DFT results

DD-PBE0 on HSE06 geometries run on monoclinic hafnium dioxide, hydrogen–hydrogen defect pair (H_i–H_i), q = +1, S = 1/2, approximately C1 symmetry (remark: this charge is never the stable one) finished: total spin population on the H atoms = 0.01 electrons, total spin population on the Hf atoms = 0.64 electrons, total spin population on the O atoms = 0.35 electrons
PBEsol on HSE06 geometries run on quartz (silicon dioxide) (No. 154), nitrogen–hydrogen defect pair (N_O–H_i), q = -1, S = 1/2, approximately C1 symmetry (remark: this charge is never the stable one) finished: total spin population on the H atoms = 0.24 electrons, total spin population on the N atoms = 0.07 electrons, total spin population on the O atoms = 0.39 electrons, total spin population on the Si atoms = 0.30 electrons